The band of the Si-O stretch of OH bonded to Si (mixed with the motion of the slab's own bonds; 2 modes per cell) at the reacting site after the step O-H* + HfBr4 → O-HfBr3* + HBr on SiO₂(101) (α-cristobalite, 4.9 single silanols/nm²) (1.6 nm² surface cell) was studied in r2SCAN+rVV10 (remark: such values missed their lab check in r2SCAN+rVV10; the product may have lower forms), where its harmonic wavenumber of the band's lowest mode equals 930 cm-1, its harmonic wavenumber of the band's highest mode equals 961 cm-1, its harmonic wavenumber (as seen by a field normal to the surface) equals 945 cm-1 and its harmonic wavenumber (as seen by a field parallel to the surface) equals 954 cm-1.